Formula	Space group	System	Method	Remark	Density of states within about 0.4 eV of the Fermi level [states/eV per atom]
Bi4InSe7	P-3m1	neutral V_Se (site 2 of 4), 36 atoms/cell	rVV10	-	0.210
In5Ga2Sn4	C2/m	-	HSE	-	0.406
Mg3Y3Rh2Zn	P31m	Ti substituting for Y, 1 in 9	r²SCAN	-	0.658
Al12W	Im-3	Cd_W, 1/4 substitution	r²SCAN	doubtful	0.275